Simulation summary

With r2SCAN+rVV10, we obtain for a free-standing (001) film of 6 cation layers cut from antipolar orthorhombic (Pbca) ZrO2 (indexed on a 10.1 × 5.3 × 5.1 Å cell, at -1.5% biaxial strain, bare) (remark: not checked against measurements) an effective coordination number in cation layer 1 from the surface, averaged over both faces of 5.0, an effective coordination number in cation layer 2 from the surface, averaged over both faces of 6.7 and an effective coordination number in cation layer 3 from the surface, averaged over both faces of 6.8.

Calculations on a (100)-cut slab of alpha-PbO2-type GeO2 (Pbcn) with 5 cationic layers and vacuum on both sides (hkl relative to a 4.3 Å × 5.3 Å × 4.8 Å cell, unpassivated) with r2SCAN+rVV10 (remark: not checked against measurements) yield an effective coordination number in cation layer 1 from the surface, averaged over both faces of 4.8, an effective coordination number in cation layer 2 from the surface, averaged over both faces of 5.9 and an effective coordination number in cation layer 3 from the surface, averaged over both faces of 6.0.

Calculations on a vacuum-separated Hf0.5Zr0.5O2 (-111) slab containing 5 cation layers and constructed from the monoclinic structure (space group P21/c) (alternating Hf/Zr planes, (2×1) surface cell, no adsorbates) with r2SCAN+rVV10 (remark: not checked against measurements) yield an effective coordination number in cation layer 1 from the surface, averaged over both faces of 5.8, an effective coordination number in cation layer 2 from the surface, averaged over both faces of 6.8 and an effective coordination number in cation layer 3 from the surface, averaged over both faces of 6.7.

With r2SCAN+rVV10, we obtain for a vacuum-separated HfO2 (011) slab containing 8 cation layers and constructed from the monoclinic structure (space group P21/c) (each face losing 2 O per 37 Å² and gaining 2 F for every O lost) (remark: not checked against measurements) an effective coordination number in cation layer 1 from the surface, averaged over both faces of 5.7, an effective coordination number in cation layer 2 from the surface, averaged over both faces of 6.7, an effective coordination number in cation layer 3 from the surface, averaged over both faces of 6.6 and an effective coordination number in cation layer 4 from the surface, averaged over both faces of 6.7.

Calculations on a freestanding MgO thin film with (110) surfaces and 10 cation layers derived from the Fm-3m rocksalt structure (2×2 cell, with 2 × (O replaced by 2 F) on each face per 50 Å² cell) with r2SCAN+rVV10 (remark: not checked against measurements) yield an effective coordination number in cation layer 1 from the surface, averaged over both faces of 4.3, an effective coordination number in cation layer 2 from the surface, averaged over both faces of 5.9, an effective coordination number in cation layer 3 from the surface, averaged over both faces of 5.9, an effective coordination number in cation layer 4 from the surface, averaged over both faces of 6.0 and an effective coordination number in cation layer 5 from the surface, averaged over both faces of 6.0.

Calculations on a freestanding (01-12)-oriented α-Al2O3 (corundum structure, R-3c) film 8 cation layers thick (planes indexed in a 4.8 Å × 4.8 Å × 13.0 Å cell, no surface passivation, after in-plane cell relaxation, using pre-relaxation areas) with r2SCAN+rVV10 (remark: not checked against measurements) yield an effective coordination number in cation layer 1 from the surface, averaged over both faces of 4.8, an effective coordination number in cation layer 2 from the surface, averaged over both faces of 5.8, an effective coordination number in cation layer 3 from the surface, averaged over both faces of 5.8 and an effective coordination number in cation layer 4 from the surface, averaged over both faces of 5.8.

With r2SCAN+rVV10, we obtain for a free-standing (101) film of 6 cation layers cut from rutile (P42/mnm) TiO2 (in-plane lattice relaxed, with areas as cut, bare) (remark: not checked against measurements) an effective coordination number in cation layer 1 from the surface, averaged over both faces of 4.3, an effective coordination number in cation layer 2 from the surface, averaged over both faces of 5.8 and an effective coordination number in cation layer 3 from the surface, averaged over both faces of 5.9.

Calculations on a freestanding (11-20)-oriented α-Ga2O3 (corundum structure, R-3c) film 6 cation layers thick (hkl relative to a 5.0 Å × 5.0 Å × 13.4 Å cell, unpassivated) with r2SCAN+rVV10 (remark: not checked against measurements) yield an effective coordination number in cation layer 1 from the surface, averaged over both faces of 4.3, an effective coordination number in cation layer 2 from the surface, averaged over both faces of 5.4 and an effective coordination number in cation layer 3 from the surface, averaged over both faces of 5.7.